| Formula | Case | Functional | Remark | Ir 4f7/2 BE (vs. EF, one-point calibration to experiment) [eV] | Ir 4f7/2 CLS relative to the substrate component [eV] |
|---|---|---|---|---|---|
| bare Ir(111) | surface Ir atom (bonded to 9 Ir, and to Mg of the adsorbate; level with the adsorbate-free surface's top heavy atom; one of 3 alike) beside reacted MgCp2 (split into C5H5Mg (on Ir) and C5H5 (on Ir)), coverage 0.98 per nm² | PBEsol ΔSCF on r2SCAN+rVV10 geometries | its lab check passed, but had no case like this; other products may be lower | 60.32 | -0.49 |